Calculated properties

## WZnAl2 (space group I-4m2)
SevenNet-0 (machine-learned potential) results
softest optical mode frequency at q = 0 (negative if unstable): 95.49 cm⁻¹

## SnHgS2 (space group R-3m)
HSE06 hybrid DFT results
remark: doubtful: it relaxed to a cell whose proportions differ from the given one's by over 8%
softest optical mode frequency at q = 0 (negative if unstable): 11.91 cm⁻¹